First-principles data

aqueous cleavage of the Si-Si bond of SiH-Si at a corner of a ten-atom cage cut from silicon and capped with H, as on a (111) face (a cluster model of silicon) by acid hydrolysis with H3O⁺, with 3 extra water molecules treated explicitly, 1 mol L⁻¹ etchant, direct pathway involving no adduct by ωB97M-V/SMD//B3LYP-D4 (remark: this method missed its lab check; probably too high, as the hydronium must stay beside the bond) → ΔE_el(separated reactants → reactant complex) -26.6 kJ/mol, electronic energy of the transition state relative to the separated reactants (Si-O forms, Si-Si breaks and H transfer) 147.5 kJ/mol, product complex (PC) electronic energy relative to infinitely separated reactants -51.5 kJ/mol
the aqueous oxidation of the Si-Ge bond of SiF3-Ge(GeH3)3 (a cluster model of SiGe) by peracetic acid, 3 further explicit waters, etchant at 1 mol/L, multistep oxidation by ωB97M-V/SMD//B3LYP-D4 (remark: this method missed its lab check) → ΔE_el(separated reactants → reactant complex) -36.7 kJ/mol, relative electronic energy of TS1 (Si–O formation and H transfer, separated reactants set to zero) -21.2 kJ/mol, electronic energy of INT1 (adduct) relative to the isolated reactants -39.8 kJ/mol, ΔE_el(TS2, Si–O formation) vs. separated reactants -15.2 kJ/mol, ΔE_elec of INT2 (adduct) vs. separated reactants -45.9 kJ/mol, electronic energy of the third transition state relative to the separated reactants (Ge-O forms, Si-Ge breaks and O-O breaks) -23.1 kJ/mol
HF₂⁻ attack, with NH₄⁺ present, on the B-O bond of the BSG cluster BF₂-OSi(OH)₃ in water, associative mechanism, 3 additional explicit waters, preformed etchant complex at 1 mol/L by ωB97M-V/SMD//B3LYP-D4 (remark: this method missed its lab check) → ΔE_el(separated reactants → reactant complex) -58.9 kJ/mol, electronic energy of INT1 (adduct) relative to the isolated reactants -134.6 kJ/mol, TS2 electronic energy (H transfer, vs. free reactants) -79.5 kJ/mol, ΔE_elec of INT2 (adduct) vs. separated reactants -94.1 kJ/mol, product complex (PC) electronic energy relative to infinitely separated reactants -151.6 kJ/mol
Si(OH)F₂-OH + HF + HCl in water, Si-O bond cleavage, associative mechanism, 3 additional explicit waters, preformed etchant complex at 1 mol/L by ωB97M-V/SMD//B3LYP-D4 (remark: this method missed its lab check) → ΔE_el(separated reactants → reactant complex) -41.5 kJ/mol, relative electronic energy of TS1 (Si–F formation and H transfer, separated reactants set to zero) -23.3 kJ/mol, electronic energy of INT1 (adduct) relative to the isolated reactants -69.9 kJ/mol, TS2 electronic energy (H transfer, vs. free reactants) -44.6 kJ/mol, ΔE_elec of INT2 (adduct) vs. separated reactants -70.5 kJ/mol, ΔE(TS3, Si–O cleavage) relative to isolated reactants -46.7 kJ/mol
the aqueous cleavage of the Si-O bond of SiF3-OSiH3 (a cluster model of SiO2) by HF2⁻, 2 further explicit waters, etchant at 1 mol/L, associative path by ωB97M-V/SMD//B3LYP-D4 (remark: this method missed its lab check) → ΔE_el(separated reactants → reactant complex) -21.8 kJ/mol, electronic energy of INT1 (adduct) relative to the isolated reactants -82.2 kJ/mol, ZPE-uncorrected electronic energy of TS2 relative to separated reactants, Si-F forming plus H transfer -70.6 kJ/mol, ΔE_elec of INT2 (adduct) vs. separated reactants -87.4 kJ/mol, E_rel of TS3 (2 H transfers, electronic energy, zero at isolated reactants) -84.2 kJ/mol, electronic energy of INT3 (adduct) relative to the separated reactants -115.2 kJ/mol